Relaxed structures from a DFT study of F on N's site at the threading mixed (a+c) dislocation in GaN (P63mc)

They can include metastable forms and reference structures, such as a clean host or a free molecule. Learned potentials proposed many of the starting structures, and made any amorphous part.

The defect in the dipole's cell (FGa336N335, charge -2), relaxed in r2SCAN:
672
Lattice="19.2073 -19.3712 2.4399 18.9034 19.3712 -3.2153 0 0 10.3674" pbc="T T T"
N 13.854 11.949 -1.957
N 21.746 9.208 -1.761
N 17.043 11.961 -1.76
N 23.381 11.987 -1.771
N 20.232 11.97 -1.704
N 15.71 14.807 -1.626
N 18.852 14.752 -1.571
N 21.994 14.755 -1.591
Ga 28.061 7.44 -1.539
Ga 13.747 10.104 -1.429
Ga 26.476 10.156 -1.379
N 20.676 17.536 -1.379
N 17.506 17.565 -1.363
Ga 15.332 7.266 -1.325
Ga 26.629 4.71 -1.191
Ga 24.932 7.418 -1.225
Ga 16.943 10.097 -1.195
Ga 23.331 10.152 -1.169
Ga 15.431 12.93 -1.16
Ga 24.973 12.911 -1.169
Ga 18.572 7.338 -1.115
Ga 21.776 7.384 -1.089
Ga 20.153 10.123 -1.109
Ga 23.506 4.654 -0.988
Ga 18.638 12.889 -1.045
Ga 21.822 12.902 -1.048
Ga 20.335 4.609 -0.934
Ga 17.278 15.679 -0.884
Ga 20.438 15.668 -0.875
Ga 32.193 1.205 -0.666
Ga 22.267 1.873 -0.701
Ga 19.116 18.445 -0.659
Ga 35.345 0.947 -0.611
N 32.581 4.771 -0.401
N 7.097 4.648 -0.263
Ga 12.848 0.539 -0.13
Ga 34.17 3.749 -0.136
N 10.372 4.578 -0.086
Ga 9.891 0.844 0.043
N 8.88 7.405 -0.038
Ga 3.588 0.92 0.078
Ga 6.749 0.916 0.06
N 29.568 4.795 0.215
N 10.555 10.213 0.162
Ga 16.775 -3.803 0.29
Ga 5.461 3.701 0.279
N 12.142 7.31 0.278
Ga 8.67 3.671 0.351
N 27.999 7.468 0.401
N 13.757 4.389 0.451
Ga 7.228 6.482 0.467
N 13.782 10.117 0.54
N 31.935 -4.597 0.634
Ga 11.941 3.579 0.583
N 15.359 7.25 0.645
N 26.431 10.18 0.565
N 12.212 -4.779 0.72
Ga 31.2 4.061 0.682
Ga 10.443 6.422 0.677
N 24.907 7.419 0.72
Ga 15.404 -6.597 0.815
N 26.597 4.696 0.75
Ga 29.624 6.594 0.85
N 18.586 7.317 0.846
N 16.961 10.097 0.77
N 20.15 10.126 0.847
N 23.307 10.164 0.781
N 15.451 12.94 0.811
N 24.93 12.944 0.779
N 10.663 -7.445 0.876
N 17.126 4.491 0.929
N 21.773 7.375 0.864
N 18.635 12.907 0.915
N 21.797 12.925 0.905
N 28.627 2.013 1.039
N 20.353 4.579 1.025
N 23.507 4.637 0.962
Ga 12.113 9.206 0.951
Ga 28.041 9.265 1.044
Ga 31.504 -6.329 1.055
N 33.527 -1.713 1.077
N 25.425 1.919 1.149
Ga 13.693 6.287 1.071
N 17.258 15.724 1.072
N 20.404 15.706 1.079
N 7.58 -7.394 1.238
Ga 13.851 -4.061 1.177
N 30.29 -0.53 1.237
Ga 12.293 -6.591 1.326
N 9.249 -4.672 1.271
N 35.37 1.011 1.349
N 32.233 1.31 1.273
N 15.988 1.646 1.335
N 19.137 1.782 1.298
N 22.285 1.846 1.253
Ga 28.206 3.839 1.328
Ga 26.519 6.531 1.274
Ga 15.322 9.144 1.275
Ga 24.905 9.244 1.334
Ga 13.776 12.003 1.269
N 19.09 18.492 1.295
N 27.188 -0.735 1.351
Ga 16.974 6.384 1.43
Ga 10.713 -9.25 1.485
N 6.202 -4.612 1.515
Ga 33.288 -3.646 1.494
N 24.141 -0.897 1.5
Ga 20.205 6.445 1.548
Ga 23.382 6.485 1.494
Ga 18.546 9.186 1.453
Ga 21.746 9.22 1.471
Ga 16.996 11.962 1.459
Ga 20.207 11.967 1.524
Ga 23.378 11.986 1.463
N 11.207 -1.989 1.562
N 21.018 -0.956 1.591
Ga 15.566 3.524 1.567
Ga 25.122 3.76 1.607
Ga 21.963 14.742 1.642
Ga 15.598 14.779 1.607
N 29.004 -3.391 1.691
N 8.078 -1.851 1.697
N 14.746 -1.369 1.686
N 17.865 -1.052 1.687
Ga 18.796 3.651 1.723
Ga 21.985 3.705 1.721
Ga 18.795 14.737 1.658
Ga 9.189 -6.511 1.78
N 22.923 -3.703 1.847
N 25.996 -3.637 1.78
N 4.93 -1.831 1.79
Ga 35.159 -0.884 1.803
Ga 32.097 -0.663 1.829
N 12.825 0.57 1.8
Ga 27.081 1.1 1.839
N 34.151 3.844 1.8
Ga 20.643 17.512 1.848
Ga 10.848 -3.827 1.85
Ga 28.85 -1.533 1.946
Ga 23.92 0.969 1.94
Ga 30.338 1.402 1.9
Ga 17.475 17.525 1.861
N 19.819 -3.748 1.967
N 3.617 0.944 2.034
N 6.774 0.942 2.014
N 9.903 0.884 1.994
Ga 20.77 0.916 2.02
N 23.085 -14.725 2.134
N 21.604 -6.495 2.137
N 24.792 -6.462 2.093
Ga 7.797 -3.71 2.148
Ga 17.642 0.836 2.074
Ga 33.843 1.981 2.109
N 19.912 -14.731 2.196
N 23.271 -9.235 2.231
N 28.035 -6.416 2.228
N 16.748 -3.885 2.226
Ga 25.78 -1.758 2.19
Ga 14.646 0.58 2.237
N 5.487 3.724 2.237
N 21.639 -11.988 2.262
N 24.84 -11.968 2.252
N 20.095 -9.26 2.335
N 26.495 -9.201 2.306
N 18.467 -6.547 2.34
Ga 4.679 -3.692 2.287
Ga 22.647 -1.833 2.285
N 8.697 3.703 2.314
N 16.789 -14.678 2.377
N 18.482 -11.984 2.42
Ga 27.645 -4.516 2.421
Ga 19.511 -1.883 2.388
Ga 12.873 -1.393 2.398
Ga 9.717 -1.001 2.393
N 7.249 6.497 2.427
Ga 16.369 -2.04 2.509
Ga 3.378 -0.923 2.525
Ga 6.544 -0.927 2.473
N 11.965 3.599 2.537
N 31.083 3.783 2.494
Ga 19.625 -18.46 2.557
N 16.945 -9.269 2.6
Ga 21.428 -4.629 2.625
Ga 24.538 -4.585 2.559
N 10.475 6.435 2.643
Ga 21.49 -15.688 2.737
N 15.349 -11.948 2.736
Ga 11.565 1.706 2.723
Ga 8.395 1.825 2.742
Ga 5.228 1.855 2.732
Ga 18.346 -15.694 2.842
Ga 23.231 -7.376 2.79
Ga 26.448 -7.317 2.848
N 15.345 -6.57 2.754
Ga 18.361 -4.693 2.822
Ga 2.06 1.844 2.757
Ga 32.691 4.676 2.846
N 29.561 6.541 2.787
Ga 20.074 -12.93 2.936
Ga 23.238 -12.906 2.853
Ga 21.705 -10.16 2.917
Ga 24.888 -10.119 2.897
Ga 20.084 -7.422 2.915
N 12.139 9.194 2.924
N 13.801 -9.25 2.996
N 31.467 -6.369 3
N 13.73 -3.783 2.995
Ga 7.114 4.626 2.958
N 13.749 6.29 3.049
N 27.992 9.24 2.984
Ga 18.56 -10.179 3.1
Ga 28.11 -10.091 3.058
Ga 10.37 4.542 3.126
Ga 16.947 -12.909 3.166
N 12.221 -11.904 3.176
Ga 16.972 -7.454 3.213
Ga 29.769 -7.252 3.235
N 26.465 6.489 3.218
Ga 8.868 7.404 3.177
N 15.368 9.125 3.243
N 13.847 11.964 3.23
N 12.229 -6.533 3.265
Ga 15.314 -4.733 3.312
N 28.108 3.749 3.267
N 24.879 9.229 3.28
Ga 15.426 -10.159 3.432
N 10.657 -9.213 3.426
N 33.317 -3.543 3.437
N 17.006 6.36 3.395
N 23.353 6.453 3.443
N 18.571 9.175 3.412
N 21.745 9.208 3.423
Ga 10.515 10.243 3.37
N 17.041 11.961 3.424
N 23.381 11.987 3.413
N 15.541 3.516 3.519
Ga 29.712 4.739 3.463
N 20.201 6.419 3.504
Ga 12.093 7.308 3.486
N 20.231 11.97 3.48
Ga 13.845 -12.821 3.575
N 25.063 3.706 3.553
Ga 28.06 7.442 3.645
N 15.692 14.804 3.562
N 18.845 14.752 3.615
N 21.992 14.755 3.593
Ga 13.851 -7.458 3.658
N 9.129 -6.467 3.723
N 18.768 3.615 3.682
N 21.942 3.661 3.675
Ga 13.781 4.423 3.681
N 10.751 -3.742 3.784
N 35.151 -0.827 3.757
N 32.11 -0.627 3.77
N 27.034 1.034 3.797
N 30.291 1.328 3.843
Ga 13.744 10.114 3.757
Ga 26.476 10.156 3.805
N 20.676 17.535 3.805
N 17.508 17.562 3.82
Ga 12.283 -10.121 3.853
Ga 29.461 -3.435 3.882
N 28.851 -1.56 3.897
N 23.864 0.916 3.896
Ga 15.33 7.269 3.859
Ga 12.362 -4.734 3.967
Ga 31.623 -4.438 3.958
N 17.598 0.79 4.024
N 20.72 0.865 3.973
Ga 26.63 4.711 3.994
Ga 24.932 7.419 3.959
Ga 16.942 10.098 3.99
Ga 23.33 10.152 4.015
Ga 15.43 12.927 4.027
Ga 24.973 12.911 4.015
Ga 10.729 -7.426 4.121
N 7.732 -3.659 4.093
N 25.746 -1.818 4.145
N 33.849 2.063 4.062
Ga 17.091 4.545 4.143
Ga 18.572 7.338 4.069
Ga 21.776 7.384 4.095
Ga 20.152 10.123 4.075
Ga 18.637 12.888 4.14
Ga 21.821 12.902 4.136
N 4.63 -3.65 4.237
N 22.602 -1.886 4.239
N 14.61 0.548 4.169
Ga 23.507 4.654 4.197
N 19.462 -1.941 4.342
Ga 33.508 -1.78 4.303
N 12.822 -1.326 4.333
Ga 28.594 2.07 4.27
Ga 20.335 4.61 4.25
Ga 17.267 15.677 4.302
Ga 20.434 15.668 4.31
N 27.811 -4.486 4.429
N 6.491 -0.88 4.428
N 9.661 -0.949 4.352
Ga 25.419 1.938 4.379
N 19.654 -18.424 4.513
Ga 7.605 -7.394 4.48
Ga 9.278 -4.698 4.516
N 24.567 -4.611 4.513
N 16.369 -2.121 4.458
N 3.336 -0.879 4.479
Ga 30.303 -0.567 4.506
Ga 32.201 1.21 4.509
Ga 19.119 1.825 4.525
Ga 22.271 1.873 4.482
Ga 19.116 18.443 4.526
N 21.393 -4.671 4.575
Ga 27.269 -0.76 4.607
Ga 35.35 0.948 4.573
Ga 15.972 1.723 4.557
N 21.512 -15.663 4.69
N 23.211 -7.389 4.745
Ga 24.158 -0.874 4.729
N 11.504 1.787 4.68
N 2.02 1.887 4.711
N 5.189 1.896 4.687
N 8.359 1.872 4.699
N 18.357 -15.656 4.791
N 23.249 -12.889 4.808
N 26.464 -7.312 4.811
N 18.286 -4.752 4.765
Ga 6.192 -4.627 4.753
Ga 11.156 -2.076 4.796
Ga 21.015 -0.92 4.82
N 32.585 4.773 4.784
N 20.069 -12.911 4.886
N 21.691 -10.156 4.869
N 24.897 -10.111 4.856
N 20.037 -7.442 4.862
Ga 8.047 -1.883 4.925
Ga 14.724 -1.285 4.925
Ga 17.855 -0.991 4.91
N 7.097 4.648 4.92
N 18.525 -10.176 5.045
N 28.132 -10.098 5.024
Ga 26.18 -3.613 4.994
Ga 4.899 -1.853 5.019
Ga 34.174 3.751 5.048
N 16.922 -12.88 5.108
Ga 22.96 -3.67 5.076
Ga 12.849 0.539 5.053
N 10.372 4.578 5.098
N 8.88 7.405 5.145
N 16.901 -7.484 5.155
N 29.763 -7.258 5.203
N 15.194 -4.824 5.248
Ga 19.829 -3.71 5.201
Ga 9.892 0.844 5.227
Ga 6.749 0.916 5.243
Ga 18.101 -17.524 5.262
Ga 24.804 -6.417 5.314
Ga 3.589 0.92 5.262
N 10.554 10.215 5.345
Ga 19.963 -14.766 5.43
Ga 23.12 -14.748 5.362
N 15.371 -10.171 5.372
Ga 21.618 -6.465 5.367
Ga 28.083 -6.279 5.421
N 29.566 4.792 5.401
N 13.784 -12.847 5.514
Ga 21.672 -11.994 5.495
Ga 24.855 -11.963 5.477
Ga 23.287 -9.211 5.46
Ga 26.501 -9.158 5.52
Ga 16.78 -3.802 5.473
Ga 5.462 3.701 5.462
Ga 8.67 3.671 5.535
N 12.142 7.311 5.461
Ga 16.864 -14.731 5.616
Ga 20.127 -9.248 5.571
N 13.775 -7.491 5.597
Ga 18.495 -6.518 5.58
N 13.757 4.39 5.635
N 27.998 7.466 5.585
Ga 18.536 -12.002 5.659
Ga 7.229 6.482 5.65
N 13.778 10.126 5.724
N 26.431 10.18 5.749
N 12.221 -10.145 5.791
Ga 16.996 -9.279 5.842
N 31.857 -4.555 5.823
Ga 11.941 3.579 5.767
N 15.358 7.253 5.828
N 12.213 -4.778 5.904
Ga 31.201 4.065 5.86
N 26.601 4.688 5.936
Ga 10.444 6.422 5.86
N 24.909 7.416 5.904
Ga 15.418 -11.985 5.978
Ga 15.405 -6.596 5.999
Ga 29.623 6.592 6.034
N 18.587 7.318 6.03
N 21.774 7.373 6.048
N 16.959 10.1 5.954
N 20.15 10.126 6.031
N 23.308 10.163 5.964
N 15.444 12.944 5.996
N 24.929 12.944 5.963
N 10.663 -7.444 6.06
N 17.127 4.491 6.112
N 23.512 4.631 6.147
Ga 12.114 9.207 6.132
N 18.631 12.908 6.099
N 21.796 12.925 6.089
Ga 13.86 -9.282 6.239
Ga 31.481 -6.312 6.23
N 28.637 1.995 6.225
N 20.355 4.578 6.209
Ga 28.04 9.264 6.228
N 33.535 -1.72 6.258
N 25.441 1.9 6.334
Ga 13.693 6.288 6.254
N 17.238 15.723 6.256
N 20.397 15.706 6.263
Ga 12.291 -11.946 6.419
N 7.58 -7.393 6.422
Ga 13.852 -4.061 6.36
N 30.302 -0.611 6.438
N 22.293 1.842 6.438
Ga 12.293 -6.591 6.509
N 9.249 -4.672 6.455
N 35.367 1.008 6.533
N 32.225 1.287 6.454
N 15.99 1.645 6.518
N 19.14 1.781 6.482
Ga 28.208 3.826 6.515
Ga 26.52 6.526 6.458
Ga 15.319 9.148 6.458
Ga 24.905 9.243 6.518
Ga 13.764 12.02 6.45
N 19.086 18.491 6.479
N 27.254 -0.8 6.558
Ga 16.974 6.385 6.614
Ga 18.545 9.187 6.636
Ga 16.991 11.967 6.644
Ga 23.377 11.985 6.647
Ga 10.713 -9.249 6.669
N 6.201 -4.612 6.699
Ga 33.256 -3.65 6.677
N 11.207 -1.989 6.746
N 24.164 -0.908 6.683
Ga 20.205 6.445 6.732
Ga 23.384 6.481 6.677
Ga 21.746 9.22 6.654
Ga 20.204 11.968 6.708
N 21.028 -0.957 6.775
Ga 15.567 3.524 6.751
Ga 25.128 3.749 6.791
Ga 18.783 14.739 6.84
Ga 21.959 14.743 6.825
Ga 15.558 14.786 6.788
F 28.931 -3.422 6.934
N 8.079 -1.851 6.881
N 14.749 -1.368 6.87
N 17.87 -1.053 6.871
Ga 18.798 3.651 6.907
Ga 21.988 3.702 6.905
Ga 9.189 -6.51 6.964
Ga 10.849 -3.827 7.034
N 22.956 -3.702 7.029
N 26.114 -3.666 6.973
N 4.93 -1.832 6.973
Ga 35.161 -0.888 6.987
Ga 32.114 -0.675 7.019
N 12.826 0.57 6.983
Ga 27.095 1.072 7.017
N 34.148 3.837 6.984
Ga 17.468 17.523 7.045
Ga 20.64 17.511 7.032
N 19.833 -3.748 7.15
Ga 23.927 0.961 7.125
Ga 30.346 1.402 7.087
N 18.064 -17.468 7.217
N 3.617 0.944 7.217
N 6.774 0.941 7.197
N 9.904 0.883 7.178
Ga 20.773 0.915 7.203
N 23.086 -14.724 7.317
N 21.612 -6.493 7.32
N 24.804 -6.464 7.275
Ga 7.797 -3.71 7.332
Ga 28.897 -1.527 7.262
Ga 17.644 0.836 7.258
Ga 33.837 1.974 7.292
N 19.913 -14.729 7.38
N 21.641 -11.986 7.445
N 24.843 -11.965 7.435
N 23.275 -9.231 7.415
N 28.069 -6.376 7.408
N 16.755 -3.884 7.409
Ga 25.794 -1.782 7.371
Ga 14.648 0.58 7.421
N 5.486 3.722 7.421
N 20.098 -9.258 7.518
N 26.505 -9.196 7.483
N 18.471 -6.546 7.523
Ga 4.678 -3.692 7.471
Ga 22.658 -1.833 7.469
N 8.697 3.702 7.497
N 16.792 -14.675 7.561
N 18.484 -11.982 7.604
Ga 19.517 -1.883 7.571
Ga 12.875 -1.394 7.581
Ga 9.717 -1.001 7.577
N 7.248 6.493 7.611
Ga 19.627 -18.459 7.741
Ga 24.573 -4.584 7.723
Ga 16.373 -2.039 7.692
Ga 3.378 -0.923 7.709
Ga 6.543 -0.928 7.657
N 11.966 3.597 7.72
N 31.082 3.771 7.673
N 16.947 -9.267 7.784
Ga 21.446 -4.627 7.806
Ga 27.647 -4.565 7.827
N 10.475 6.431 7.826
Ga 21.491 -15.687 7.92
N 15.351 -11.947 7.92
N 15.347 -6.569 7.937
Ga 11.565 1.705 7.907
Ga 2.059 1.842 7.941
Ga 8.395 1.824 7.926
Ga 5.228 1.854 7.916
Ga 18.348 -15.693 8.026
Ga 23.239 -12.904 8.036
Ga 23.237 -7.372 7.975
Ga 26.461 -7.318 8.012
Ga 18.369 -4.692 8.004
Ga 32.689 4.67 8.029
N 29.561 6.537 7.971
Ga 20.075 -12.929 8.12
Ga 21.707 -10.158 8.101
Ga 24.893 -10.114 8.078
Ga 20.088 -7.419 8.098
Ga 7.114 4.623 8.142
N 12.141 9.186 8.106
Ga 28.113 -10.092 8.242
N 13.802 -9.249 8.179
N 31.451 -6.351 8.179
N 13.732 -3.783 8.177
N 13.75 6.287 8.233
N 27.992 9.239 8.168
Ga 16.949 -12.907 8.35
Ga 18.561 -10.177 8.284
Ga 10.37 4.539 8.31
N 12.221 -11.905 8.36
Ga 16.974 -7.452 8.396
Ga 29.779 -7.254 8.423
N 12.23 -6.532 8.449
N 26.465 6.488 8.401
Ga 8.867 7.398 8.361
N 15.371 9.12 8.426
Ga 15.317 -4.733 8.495
N 28.107 3.745 8.451
N 24.879 9.228 8.464
Ga 15.427 -10.158 8.615
N 10.657 -9.213 8.61
N 33.26 -3.539 8.621
Ga 29.712 4.734 8.646
N 17.008 6.358 8.578
N 23.353 6.453 8.626
N 18.571 9.175 8.596
Ga 10.518 10.227 8.556
N 15.541 3.515 8.703
N 25.061 3.704 8.735
N 20.201 6.419 8.688
Ga 12.094 7.303 8.67
Ga 13.847 -12.819 8.759
Ga 13.852 -7.457 8.841
N 9.129 -6.468 8.907
N 35.144 -0.829 8.942
N 18.768 3.615 8.866
N 21.941 3.661 8.858
Ga 13.781 4.42 8.865
Ga 12.283 -10.122 9.036
N 10.752 -3.743 8.968
N 32.104 -0.626 8.957
N 27.023 1.029 8.967
N 30.273 1.311 9.015
N 23.858 0.914 9.079
Ga 12.364 -4.734 9.15
Ga 31.506 -4.39 9.169
N 28.829 -1.66 9.173
N 17.596 0.789 9.207
N 20.716 0.864 9.155
N 33.842 2.059 9.243
Ga 10.729 -7.426 9.305
N 7.731 -3.659 9.277
N 25.72 -1.831 9.319
Ga 17.092 4.545 9.327
N 4.628 -3.65 9.421
N 22.589 -1.889 9.421
N 14.609 0.548 9.353
N 19.456 -1.942 9.524
Ga 33.497 -1.782 9.487
N 12.821 -1.326 9.516
N 9.66 -0.949 9.536
Ga 28.583 2.064 9.455
N 16.366 -2.122 9.641
N 6.49 -0.88 9.612
Ga 25.412 1.938 9.563
N 19.652 -18.426 9.697
Ga 7.604 -7.394 9.663
Ga 9.278 -4.698 9.7
N 24.52 -4.631 9.675
N 27.693 -4.563 9.732
N 3.335 -0.879 9.663
Ga 30.291 -0.577 9.685
Ga 15.971 1.723 9.741
Ga 19.117 1.825 9.709
N 21.375 -4.678 9.755
Ga 27.236 -0.754 9.791
N 21.51 -15.665 9.874
N 23.201 -7.397 9.93
N 18.278 -4.755 9.947
Ga 6.19 -4.627 9.936
Ga 24.141 -0.873 9.916
N 11.504 1.787 9.864
N 2.018 1.886 9.895
N 5.188 1.895 9.871
N 8.359 1.871 9.882
N 18.356 -15.657 9.975
N 23.245 -12.893 9.991
N 24.888 -10.124 10.036
N 20.032 -7.445 10.045
N 26.436 -7.352 9.979
Ga 11.155 -2.076 9.98
Ga 21.006 -0.921 10.005
N 20.066 -12.913 10.069
N 21.686 -10.16 10.052
Ga 29.341 -3.516 10.117
Ga 8.046 -1.884 10.108
Ga 14.722 -1.285 10.108
Ga 17.851 -0.992 10.094
N 18.522 -10.179 10.228
N 28.129 -10.105 10.209
Ga 26.072 -3.607 10.213
Ga 4.898 -1.853 10.202
N 16.92 -12.883 10.292
N 16.899 -7.486 10.339
Ga 22.933 -3.676 10.261
Ga 18.098 -17.525 10.446
N 29.759 -7.275 10.388
N 15.191 -4.826 10.431
Ga 19.819 -3.712 10.385
Ga 23.118 -14.751 10.546
Ga 24.791 -6.427 10.498
Ga 19.961 -14.768 10.614
N 15.37 -10.173 10.556
Ga 23.282 -9.218 10.644
Ga 21.611 -6.468 10.552
Ga 28.038 -6.392 10.643
N 13.782 -12.851 10.698
Ga 21.67 -11.998 10.678
Ga 24.851 -11.972 10.661
Ga 26.487 -9.182 10.709
Ga 16.861 -14.735 10.8
Ga 18.534 -12.005 10.843
Ga 20.124 -9.25 10.754
N 13.774 -7.492 10.78
Ga 18.491 -6.519 10.764
N 12.22 -10.147 10.975
Ga 16.994 -9.28 11.025
Ga 15.416 -11.988 11.162
Ga 13.859 -9.283 11.423
Ga 12.29 -11.947 11.603
N 18.061 -17.469 12.4
